Simulation summary

Within r2SCAN meta-GGA, a neutral Ti-on-Si antisite (7-fold site) in monoclinic TiCoNi₂Si₂ [P2₁/m] (supercell of 24 atoms) is found to have a mean outward NN displacement Δr around the defect of 0.153 angstrom and a max. displacement of host atoms of 0.783 angstrom.
Within r2SCAN meta-GGA, a neutral Ga-on-Ag antisite (site 2 of 2) in Ag6ZnGa5 [C2/m] (36-atom cell) is found to have a mean outward NN displacement Δr around the defect of 0.016 angstrom and a max. displacement of host atoms of 0.139 angstrom.
Within SevenNet-0 (machine-learned potential), monoclinic Sr₂LiAg₃Al₂Se₈ [P2] (remark: doubtful: it relaxed to a cell whose proportions differ from the given one's by over 8%) is found to have a transverse sound velocity v_t of the polycrystalline aggregate of 1.426 km s⁻¹ and an elastic-constant Debye temperature T_D of 161.4 K.
tetragonal Ti₂Ni₂Ga (100) [P4/mbm] (thickness t = 10.0 Å) was studied in r2SCAN+rVV10, where its DOS within ~0.2 eV of E_F equals 0.955 states/eV per atom.
A Sn atom occupying a Ga lattice site in tetragonal GaAl₂AsSb₂ [I-4m2] (1-in-5 replacement) was studied in PBEsol+D3 (remark: doubtful: it includes the strain energy of another functional's geometry), where its substitutional energy equals 1.1 eV.
monoclinic Hf₄Ni₃Cu [Pm] was studied in HSE06 hybrid DFT, where its DOS within ~0.4 eV of E_F equals 0.468 states/eV per atom.
A neutral La self-interstitial in tetragonal La₃ScPd₁₂ [P4/mmm] (32-atom supercell, referenced to the pure elements) was studied in r2SCAN meta-GGA, where its formation enthalpy equals 5.3 eV.
A Pb atom occupying a Cu lattice site in stannite Cu₂HgSiTe₄ (1-in-10 replacement) was studied in SevenNet-l3i5 (machine-learned potential), where its substitutional energy equals 0.4 eV.